DFT results

[LAK on r2SCAN geometries] non-crystalline Ga-Zn oxide of metal composition Ga:Zn = 5:1, O atom (bonded to 3 Ga; 3.06 Å from the defect) at an O vacancy (charge +2; the missing O was bonded to 2 Ga and 1 Zn; nearest metals Zn at 2.1 Å, Ga at 2.4 Å, Ga at 2.6 Å, Ga at 2.9 Å and Ga at 3.2 Å) (remark: such values missed their lab check; a learned potential made the glass): oxygen-17 quadrupolar coupling C_Q = 4.74 MHz
[HSE06 on r2SCAN geometries] non-crystalline In-Zn oxide of metal composition In:Zn = 2:1, O atom (bonded to 3 In and 1 Zn at 2.11 to 2.17 Å), defect-free, melt-quenched sample 7 (remark: such values missed their lab check; a learned potential made the glass): oxygen-17 quadrupolar coupling C_Q = 2.39 MHz